Simulation summary

Formula  Symmetry  Case  Theory  Remark  Result
Na$_{2}$AgCl$_{3}$  Immm, No. 71  -1% (001) biaxial strain  PET-OMat-S+D3(BJ) (machine-learned potential)  without LO-TO splitting  top optical phonon 219 cm⁻¹
ZnSnSb2  I-42d  +0.75% biaxial strain in the (110) plane  PBEsol  without LO-TO splitting  top optical phonon 200 cm⁻¹
La$_{2}$Pd$_{2}$GaAs  P$\bar{6}$m2, No. 187  -  LAK  doubtful: it includes the strain energy of another functional's geometry  energy of formation -1.04 eV per atom
SrGaH5  P21  on the lattice of BaGaH5  r2SCAN  without LO-TO splitting  top optical phonon 1905 cm⁻¹